First-principles data

r2SCAN+rVV10 predicts that the Bi(0001) [R-3m]/CeO2(111) [Fm-3m] interface has a shortest distance across the interface of 2.94 Å and an interface dipole (ID) of -0.56 eV.
r2SCAN+rVV10 predicts that the NbO(100) [Pm-3m]/BaGeO3(001) [P212121] interface has a shortest distance across the interface of 2.00 Å and an interface dipole (ID) of 1.47 eV.
r2SCAN+rVV10 predicts that Fddd TiSi2(010) on Fddd Ag2SO4(111) has a shortest distance across the interface of 1.77 Å and an interface dipole (ID) of 0.63 eV.
r2SCAN+rVV10 predicts that the Ti3AlC(111) [Pm-3m]/Ba3As2O8(0001) [R-3m] interface has a shortest distance across the interface of 1.83 Å and an interface dipole (ID) of 3.92 eV.